stannite CZGeS (space group I-42m, No. 121), substitutional Ir impurity at the Zn site (Ir(Zn)), 1 of 4 replaced / LDA (remark: doubtful: it includes the strain energy of another functional's geometry) / substitutional energy: 2.49 eV
VMo5Ge2 (space group P-4m2, No. 115), neutral Ge-on-Mo antisite defect (Ge(Mo)) (next to 2 V), 32 atoms per supercell, pure elements as reference / rMS-RPBEl (remark: doubtful: it includes the strain energy of another functional's geometry) / defect formation enthalpy ΔH_f: 1.64 eV
Ru2PtGa4 (space group I4/mmm, No. 139), substitutional Cu impurity at the Pt site (Cu(Pt)), 1 of 4 replaced / r2SCAN+rVV10 / substitutional energy: 1.04 eV
ordered In0.2Ga0.8P0.2Sb0.8 (space group R3m, No. 160), (11-20) face, film thickness 8.6 Å / PBEsol / CBM depth below vacuum: 4.04 eV
Sc3Hf2N4 (space group C2/m, No. 12), (001) face, film thickness 6.7 Å / PBEsol / surface energy per unit area: 2.27 J/m^2
Ti2ZnN (space group P63/mmc), Si substituting for Zn, 1 in 8 / LDA / electronic density of states near the Fermi level (within about 0.4 eV): 0.513 states/eV per atom
Y4Ir2Pd (space group R-3m, No. 166), substitutional Zr impurity at the Y site (Zr(Y)) (7-fold site), 1 of 16 replaced / vdW-DF-C09 / electronic density of states near the Fermi level (within about 0.4 eV): 0.563 states/eV per atom
CuCdGaS3 (space group Cm, No. 8) / HSE06 / mean atomic volume: 21.0 A^3/atom
La5NS4 (space group I4/mmm, No. 139), (110) face, film thickness 5.7 Å / r²SCAN / WF: 2.04 eV
Pd2Cu2InSn (space group I4mm, No. 107), (100) face, film thickness 5.6 Å / r²SCAN / electronic density of states near the Fermi level (within about 0.2 eV): 0.382 states/eV per atom
VMoC (space group P3m1, No. 156), neutral Mo vacancy (Vac(Mo)), supercell of 27 atoms / r²SCAN / electronic density of states near the Fermi level (within about 0.4 eV): 0.517 states/eV per atom
Li2SiS3 (space group Cc, No. 9) / HSE06 / a: 6.491 Å / b lattice parameter: 11.88 Å / cell length c: 6.219 Å / theoretical density: 1.970 g/cm3 / average nearest-neighbor distance: 2.196 Å / conventional unit-cell parameter β: 103.6 degrees; vs experimental value: Li2SiS3 (equilibrium orthorhombic, Cmc21): density 1.97 g/cm³ (calculated from lattice parameters)
CdZn4S3Te2 (space group Imm2) / HISS+SOC / calculated direct band gap: 1.897 eV
Ti4Ru5Al (space group P4/mmm) / r²SCAN / electronic density of states near the Fermi level (within about 0.4 eV): 0.276 states/eV per atom
Ta5Mo4 (space group I4/mmm, No. 139), (110) face, film thickness 20.4 Å / LDA / WF: 4.51 eV
strontium orthovanadate (space group R-3m, No. 166), substitutional Pb impurity at the Sr site (Pb(Sr)) (10-fold site), 1 of 6 replaced / WC (remark: doubtful: it includes the strain energy of another functional's geometry) / substitutional energy: 4.39 eV